compound  symmetry  case  theory  result
La3Al  Pm-3m  -  HSE12s  density of states within about 0.2 eV of the Fermi energy 1.072 states/eV per atom; mean magnitude of the group velocity on the Fermi surface 4.141 10⁵ m/s
NaAlAsH  P63mc  -  WC  E_form -0.46 eV atom⁻¹
monoclinic Ge1 Ru5  P2/m, No. 10  uniaxial [010] strain of -1%  r2SCAN meta-GGA  lattice constant a 3.784 Å; lattice parameter b 3.746 Å; c 6.114 Å; density ρ 11.64 g/cm³; average nearest-neighbor distance ⟨dNN⟩ 2.600 Å; shortest Ge–neighbor distance in the first coordination shell 2.662 Å
tetragonal Al1 Ba1 Ga1 Se4  P4/nbm, No. 125  -  r2SCAN meta-GGA  largest normal-mode wavenumber at the simulation cell's Brillouin-zone center 396.9 cm-1